| Compound | Symmetry | Case | Method | Remark | Formation energy [eV] |
|---|---|---|---|---|---|
| AlFe₅Ti₄ | P4/mmm, #123 | neutral titanium vacancy (14-fold site), vs. pure elements, 40 atoms/cell | MACE-MPA-0 (machine-learned potential) | - | 3.86 |
| AgY₄ | I4/m, #87 | neutral silver vacancy, 25-atom supercell, Ag-rich conditions | r2SCAN | - | 1.40 |
| MoTiSiC₃ | P3m1, #156 | neutral molybdenum-on-titanium antisite defect (site 1 of 2), vs. pure elements, 48 atoms/cell | r²SCAN+SOC | doubtful: it includes the strain energy of another functional's geometry | 2.29 |
| PbSn4Se5 | C2/m | neutral Pb-on-Se antisite (next to 2 Pb and 4 Sn), 30-atom cell, from the pure elements | PBEsol | - | 2.19 |
| Zr₃HfCN₃ | P4mm, #99 | neutral carbon vacancy, vs. pure elements, 32 atoms/cell | r2SCAN | - | 1.85 |
| AuAg14Zn | Amm2 | neutral Au-on-Ag antisite (site 6 of 7), 32-atom cell, from the pure elements | r2SCAN | - | -0.21 |
| BiAgSrSe₃ | P2₁/m, #11 | neutral bismuth vacancy, vs. pure elements, 24 atoms/cell | optB86b-vdW | doubtful: it includes the strain energy of another functional's geometry | 3.37 |
| La2AgCu3As4 | P-4m2 | neutral As vacancy (site 1 of 3), 30-atom cell, from the pure elements | r2SCAN | - | 0.57 |